First-principles data

optB88-vdW gives Al_Ge in strontium gold copper germanide (SrAuCuGe2) (No. 119) (1-in-10 replacement) (remark: doubtful: it includes the strain energy of another functional's geometry) a substitution energy E_sub of -0.23 eV.

hybrid DFT (HSE06) gives the (11-20) face of beryllium cadmium zinc telluride (BeCdZnTe3) (No. 156) (4.3 Å thick film) a surface energy γ of 0.17 J/m².

hybrid DFT (HSE06) gives the intermetallic Pd2AuCu2(001) surface (No. 12) (8.6 Å thick film) (remark: doubtful: it includes the strain energy of another functional's geometry) a surface energy γ of 1.52 J/m².

DFT (r2SCAN) predicts that Mg_Bi in a sheet of Bi2In2Sb2Te9 (1-in-4 replacement) (remark: doubtful) has a WF of 5.27 eV.

PET-OMat-S (machine-learned potential) gives Nb2Mo6C3N5 (No. 156) a formation enthalpy of -0.44 eV atom⁻¹.

PET-OMat-S (machine-learned potential) predicts that Ge_Sc (site 1 of 2) in yttrium scandium oxide (Y3ScO6) (No. 148) (1-in-4 replacement) has a substitution energy E_sub of 5.68 eV.

DFT (r2SCAN) gives Si_Ga in indium gallium aluminum nitride (In3GaAl2N6) (No. 146) (1-in-4 replacement) a substitution energy E_sub of -0.02 eV.

hybrid DFT (HSE06) predicts that a (100)-oriented film of tungsten monoboride (approx. thickness 10 Å, Mo instead of the outermost W) has a density of states N(E) averaged over approximately EF ± 0.2 eV of 0.344 states/eV per atom.

PBEsol+DMFT gives ZnNi2Se4 (I41/amd) a highest long-lived on-site d-electron moment in the paramagnetic (PM) phase of 0.255 μ_B and a largest instantaneous d-shell magnetic moment of 1.122 μ_B.

hybrid DFT (HSE06) gives Ca_Sr (site 1 of 2) in Sr8AsP5 (No. 82) (dopant: Ca, 12.5%) a density of states N(E) averaged over approximately EF ± 0.4 eV of 0.705 states/eV per atom.

MACE-MPA-0 (machine-learned potential) predicts that CrPd4 (I4/m) (remark: not the ground state) has a shear modulus (VRH average) of 56.02 GPa, a Young's modulus E in the Hill approximation of 149.5 GPa, an elastic tensor component C11 of 213.7 GPa, an elastic tensor component C12 of 110.7 GPa, an elastic tensor component C13 of 130.9 GPa and an elastic tensor component C33 of 182.7 GPa.

DFT (PBEsol) predicts that neutral V_Cu (site 2 of 3) in intermetallic RuCu3Al4 (No. 123) (32-atom host supercell, chemical potentials taken from the elemental phases) has a formation energy E_f of 0.46 eV.

DFT (r2SCAN) predicts that the intermetallic TiAuAl(110) surface (No. 107) (8.3 Å thick film) has a surface energy γ of 1.54 J/m².

DFT (r2SCAN) gives neutral V_O (next to 2 Ti) in barium titanium tin oxide (Ba3Ti2SnO9) (No. 164) (supercell size: 30 atoms) (remark: doubtful: the moment doesn't fit the electron count, so bands are partly filled on this k-mesh) a calculated largest energy gap near the Fermi level of 1.894 eV and a calculated energy of the lowest unoccupied state relative to the highest occupied state of 0.000 eV.

DFT (r2SCAN) gives calcium magnesium tungsten nitride (Ca2MgWN4) (No. 31) an orientationally averaged effective hole mass (harmonic average) of 2.175 m0.

DFT (PBEsol) gives zirconium rhodium germanide (Zr4RhGe) (No. 97) a density of states N(E) averaged over approximately EF ± 0.4 eV of 0.979 states/eV per atom.

DFT (PBEsol) predicts that a neutral S vacancy (next to 2 Cu and 2 Zr) in a sheet of Cu2ZrS3 (36-atom cell) has an ionization potential of 5.22 eV.

hybrid DFT (HSE06) gives the (100) surface of Nb8Co (I4/mmm) (19.2 Å film) a calculated electronic band gap of 0.00 eV.

rVV10 gives a two-dimensional (2D) nanosheet of CaSb2F12 (No. 2) (2-layer) a cleavage energy Ecl of 0.25 J/m².

r²SCAN+SOC gives the (11-20) face of hafnium titanium phosphide (Hf3TiP4) (No. 156) (7.2 Å thick film) a calculated electronic band gap of 0.00 eV.

DFT (PBEsol) gives francium lithium mercury sulfide (FrLiHgS2) (No. 119) an incompressibility of 29 GPa.

DFT (r2SCAN) predicts that neutral V_Ga (3-fold site) in intermetallic La2Cu3Ga6 (No. 157) (supercell size: 33 atoms) has an average outward breathing displacement of the defect's nearest neighbours of 0.164 angstrom and a maximum atomic displacement in the host lattice of 0.248 angstrom.

DFT (PBEsol) gives the (010) surface of Ba2CoN2 (C2/m) (8.4 Å film) a magnetic moment per atom of 0.29 μB/atom.

r²SCAN+D3(BJ)-ATM predicts that the RbNbAsO5Cl(100) surface (No. 129) (13.4 Å thick film) has a calculated electronic band gap of 3.56 eV.